Na3YBr6 (P21/c); PET-MAD corrected by r2SCAN+rVV10, by classical dynamics; log₁₀ of the sodium self-diffusion coefficient (or its upper limit) from molecular dynamics with a DFT-corrected interatomic potential at 600 K with 2% of Na sites vacant -7.03 cm²/s; log σ_ion (or upper bound) for Na at T = 600 K and 2% Na-site vacancy concentration -2.33 log₁₀ of S/cm